r²SCAN gives the (11-20) facet of CoAuAgSn2 [No. 156] (4.3 Å thick) a magnetic moment per atom of 0.31 Bohr magnetons per atom.

r²SCAN predicts that the (100) facet of Mn2Fe5Co [No. 107] (5.9 Å thick) has a magnetic moment per atom of 2.98 Bohr magnetons per atom.

LAK gives ZrNbMn4 [No. 164] a magnetic moment per atom of 1.65 Bohr magnetons per atom.

WC predicts that the (010) surface of Mn2Fe2Co [Fmmm] (7.9 Å film) has a magnetic moment per atom of 1.90 Bohr magnetons per atom.

HSE06 predicts that Ru4Ag2CuNi5 [No. 8] has a magnetic moment per atom of 1.01 Bohr magnetons per atom.

r²SCAN gives the (010) facet of Co4Pt3Ni [No. 71] (5.6 Å thick) a magnetic moment per atom of 1.29 Bohr magnetons per atom.

vdW-DF2 gives a (010) film of FeCo5 (about 10 Å thick, with platinum in place of the outermost cobalt) a magnetic moment per atom of 1.34 Bohr magnetons per atom.

PBEsol predicts that a (11-20) film of Zr4GeC2As (about 8 Å thick, with titanium in place of the outermost zirconium) has a magnetic moment per atom of 0.07 Bohr magnetons per atom.